First-principles data

Nb5MoC3N3 (P3m1) was studied in r2SCAN, where its mass density equals 8.024 g/cm^3, its mean nearest-neighbour distance equals 2.211 angstrom, its length of lattice vector a equals 2.980 angstrom, its c-axis length equals 17.18 angstrom and its average Mo-site bond length (6 nearest neighbors) equals 2.194 angstrom.
Within r2SCAN, Ti3Ag3Ni2 (R-3m) is found to have a mass density of 7.990 g/cm^3, a mean nearest-neighbour distance of 2.772 angstrom, a length of lattice vector a of 5.545 angstrom, a c-axis length of 13.69 angstrom and an average Ni-site bond length (12 nearest neighbors) of 2.780 angstrom.
Sc2GeTe (P-3m1) was studied in r2SCAN, where its mass density equals 5.077 g/cm^3, its mean nearest-neighbour distance equals 2.818 angstrom, its length of lattice vector a equals 3.996 angstrom and its c-axis length equals 27.45 angstrom.
Within HSE06, Pb5HgSe3Te3 (P3m1) is found to have a mass density of 8.360 g/cm^3, a mean nearest-neighbour distance of 3.097 angstrom, a length of lattice vector a of 4.442 angstrom, a c-axis length of 21.58 angstrom and an average Hg-site bond length (6 nearest neighbors) of 2.962 angstrom.
Within PBEsol, Au4Ag2Li3 (C2/m) is found to have a mass density of 11.96 g/cm^3, a mean nearest-neighbour distance of 2.759 angstrom, a length of lattice vector a of 11.93 angstrom, a b of 3.974 angstrom, a c-axis length of 6.321 angstrom and a lattice angle β of the conventional cell of 108.2 °.
Within PBEsol, V5Ni (P6_3/mmc) is found to have a mass density of 6.767 g/cm^3, a mean nearest-neighbour distance of 2.475 angstrom, a length of lattice vector a of 4.732 angstrom, a c-axis length of 7.932 angstrom and an average first-shell bond length around the V site of 2.705 angstrom.
NaCoCl3 (Cmc2_1) was studied in r²SCAN+D3(BJ), where its mass density equals 2.624 g/cm^3, its mean nearest-neighbour distance equals 2.333 angstrom, its length of lattice vector a equals 3.810 angstrom, its b equals 19.61 angstrom, its c-axis length equals 6.378 angstrom and its average Na-site bond length (5 nearest neighbors) equals 2.718 angstrom.
Within r2SCAN, CrRu8 (I4/mmm) is found to have a mass density of 11.89 g/cm^3, a mean nearest-neighbour distance of 2.644 angstrom, a length of lattice vector a of 7.995 angstrom, a c-axis length of 3.761 angstrom and an average Cr-site bond length (12 nearest neighbors) of 2.649 angstrom.
LaFeGa3 (I4mm) was studied in r2SCAN, where its mass density equals 6.884 g/cm^3, its mean nearest-neighbour distance equals 2.616 angstrom, its length of lattice vector a equals 4.234 angstrom, its c-axis length equals 10.87 angstrom and its average Fe-site bond length (5 nearest neighbors) equals 2.493 angstrom.
ZrNb2WS8 (P3m1) was studied in r²SCAN+D3(BJ), where its mass density equals 5.021 g/cm^3, its mean nearest-neighbour distance equals 2.478 angstrom, its length of lattice vector a equals 3.343 angstrom, its c-axis length equals 24.51 angstrom and its average W-site bond length (6 nearest neighbors) equals 2.446 angstrom.
Within r2SCAN, Ta3W2 (C2/m) is found to have a mass density of 17.75 g/cm^3, a mean nearest-neighbour distance of 2.766 angstrom, a length of lattice vector a of 13.35 angstrom, a b of 4.557 angstrom, a c-axis length of 5.659 angstrom and a lattice angle β of the conventional cell of 98.45 °.
Rb3K2HgSb2 (R-3m) was studied in r2SCAN, where its mass density equals 3.833 g/cm^3, its mean nearest-neighbour distance equals 3.399 angstrom, its length of lattice vector a equals 6.134 angstrom, its c-axis length equals 31.06 angstrom and its average Hg-site bond length (2 nearest neighbors) equals 2.864 angstrom.